TASK gives RbBrCl<sub>2</sub> [R-3m, #166] (remark: doubtful) a m<sub>e</sub>* of 2.01 mₑ.
optB86b-vdW gives Ta<sub>6</sub>VCr<sub>2</sub>Co<sub>3</sub> [Immm, #71] a net spin moment of 0.2 μB per atom.
r²SCAN gives FrAgCu<sub>2</sub>TeSe [Cm, #8] (periodic 1/1 multilayer) a static dielectric constant κ of 7.
LDA gives BaInAlTe<sub>4</sub> [P4/nbm, #125] a calculated band-gap energy of 0.9 eV.
MACE-MPA-0 (machine-learned potential) predicts that Al<sub>2</sub>In<sub>2</sub>GaN<sub>5</sub> [R-3m, #166] has a mean atomic volume of 11 A^3/atom.
rev-vdW-DF2 predicts that ZrWS<sub>2</sub>Te<sub>2</sub> [P3m1, #156] has a density of states within about 0.2 eV of the Fermi energy of 0.474 states/eV per atom.
r²SCAN gives FeRh<sub>2</sub>In [P4/mmm, #123] (under 3 GPa) (remark: without LO-TO splitting) a highest phonon wavenumber at q = 0 (without LO–TO splitting) of 253 cm^-1.
GGA-PBEsol gives Al<sub>5</sub>NAs<sub>4</sub> [Imm2, #44] a mean atomic volume of 20 A^3/atom.
optB88-vdW gives L10 TiAl (under uniaxial strain of -3% in the [001] direction, other dimensions fixed) a density of states within about 0.2 eV of the Fermi energy of 0.896 states/eV per atom, an average Fermi velocity of 3.677 10⁵ m/s, an E<sub>strained</sub> − E<sub>unstrained</sub> of 7.418 meV atom⁻¹ and a uniaxial stress σ (positive in tension) of -4.973 GPa.
GFN1-xTB (tight binding) gives TiMoSSe<sub>3</sub> [P3m1, #156] (+1.6% (0001) biaxial strain, out-of-plane dimension fixed) (remark: doubtful: it relaxed to a cell whose proportions differ from the given one's by over 8%) a density of states within about 0.2 eV of the Fermi energy of 0.650 states/eV per atom, an E<sub>strained</sub> − E<sub>unstrained</sub> of 4.835 meV atom⁻¹ and a mean in-plane normal stress in the tension-positive convention of 2.332 GPa.
LAK predicts that ordered Ga<sub>0.75</sub>Al<sub>0.25</sub>P [P-4m2, #115] (under biaxial strain of +1.5% in the (001) plane) has a mean atomic volume of 21 A^3/atom.
When Th3P4 (I-43d) is measured, the density is 8.59 g/cm³ (X-ray). GGA-PBEsol gives Th<sub>3</sub>P<sub>4</sub> [R-3m, #166] an a-axis length of 4.650 angstrom, a cell length c of 27.12 angstrom, a density of 8.045 g/cm3 and a ⟨d<sub>NN</sub>⟩ of 2.825 angstrom.